Calculated properties

Crystal & Space group & Case & Method & Remark & Result \\
\hline
3C-silicon carbide & F-43m & Fe_Si, charge state -1, 5 unpaired electrons, free-carrier scattering neglected, defect concentration 1 × 10²⁰ cm⁻³ & r²SCAN + T-matrix and Boltzmann transport & this method missed its lab check on dopants that give free carriers; the defect's scattering is probably a little low; leaves out scattering by the defect's spin or reorientation & mean phonon-defect scattering rate (2 THz) 0.14 ns⁻¹; mean phonon-defect scattering rate (3 THz) 0.97 ns⁻¹; mean phonon-defect scattering rate (4 THz) 5.1 ns⁻¹; mean phonon-defect scattering rate (6 THz) 190 ns⁻¹; mean phonon-defect scattering rate (8 THz) 110 ns⁻¹; mean phonon-defect scattering rate (12 THz) 76 ns⁻¹ \\
carbon & Fd-3m & N_C, N_defect = 1e20 cm^-3, charge state +1, free-carrier scattering omitted & PBEsol (partly with r²SCAN force constants) + T-matrix and Boltzmann transport & the same calculation in r2SCAN missed its lab check on dopants that give free carriers & mean phonon-defect scattering rate (4 THz) 0.0059 ns⁻¹; mean phonon-defect scattering rate (6 THz) 0.032 ns⁻¹; mean phonon-defect scattering rate (8 THz) 0.11 ns⁻¹; mean phonon-defect scattering rate (12 THz) 0.61 ns⁻¹; mean phonon-defect scattering rate (16 THz) 3.1 ns⁻¹; mean phonon-defect scattering rate (24 THz) 17 ns⁻¹ \\
beta-gallium(III) oxide & - & Ta_Ga, octahedral Ga position, defect charge +2, N_defect = 1 x 10^20 cm^-3, carrier scattering of phonons omitted & HSE06 (partly with r²SCAN force constants) + T-matrix and Boltzmann transport & the same calculation in r2SCAN missed its lab check on dopants that give free carriers; the defect's scattering is probably a little low; the longest shear waves are probably too slow & mean phonon-defect scattering rate (1 THz) 1.2 ns⁻¹ \\
wurtzite aluminum nitride & - & Zn_i, defect conc. 1E20/cm³, charge 0 & r²SCAN + T-matrix and Boltzmann transport & this method missed its lab check & mean phonon-defect scattering rate (2 THz) 2.4 ns⁻¹; mean phonon-defect scattering rate (3 THz) 30 ns⁻¹; mean phonon-defect scattering rate (4 THz) 180 ns⁻¹; mean phonon-defect scattering rate (6 THz) 160 ns⁻¹; mean phonon-defect scattering rate (8 THz) 150 ns⁻¹; mean phonon-defect scattering rate (12 THz) 180 ns⁻¹ \\
zincite (zinc oxide) & - & Sb_Zn, N_defect = 1e20 cm^-3, charge state +3, free-carrier scattering omitted & r²SCAN + T-matrix and Boltzmann transport & this method missed its lab check on dopants that give free carriers; the defect's scattering is probably a little low; the change in the bonds probably reaches beyond the atoms calculated & mean phonon-defect scattering rate (1.5 THz) 86 ns⁻¹; mean phonon-defect scattering rate (2 THz) 40 ns⁻¹; mean phonon-defect scattering rate (3 THz) 110 ns⁻¹; mean phonon-defect scattering rate (4 THz) 93 ns⁻¹ \\